Computed values

underdense amorphous InGaZnO4 of density 5.24 g/cm³, O atom (bonded to 3 In and 1 Zn at 2.05 to 2.33 Å), quenched sample no. 6, free of defects | LAK on r2SCAN geometries (remark: such values missed their lab check; a learned potential made the glass; the sign means little, as η is near 1) | electric quadrupole coupling constant C_Q of the O-17 nucleus 2.29 MHz